r²SCAN+U gives orthorhombic Mn$_8$CuLi$_3$O$_{16}$ [Pmm2] a D$_{calc}$ of 4.54 g cm⁻³ and a ΔE vs. competing phases of 12 meV per atom.